Computed values

| compound | system | theory | remark | result |
|---|---|---|---|---|
| SiMe3Cl adsorbed on bare NiSi(010), in the setting Pnma, whose b is the shortest axis | molecular adsorption, coverage 0.89 nm⁻² | rev-vdW-DF2 | may include a relaxation of the slab itself; the thin slab distorts; the surface is metastable, as it has a lower form; at best metastable, as a reacted form is lower in r2SCAN+rVV10 | shortest bond from adsorbate Cl to surface Ni 2.50 Å |
| HCl adsorbed on a bare NiO(100) slab | coverage 0.73 per nm², reacted: split into Cl (on Ni) and H (on O), 1 Cl-H bond opened | r2SCAN+rVV10 | no Hubbard U | shortest bond from adsorbate Cl to surface Ni 2.29 Å; shortest bond from adsorbate H to surface O 1.00 Å; shortest hydrogen bond (O-H···Cl, from the surface's H to the acceptor) 2.00 Å |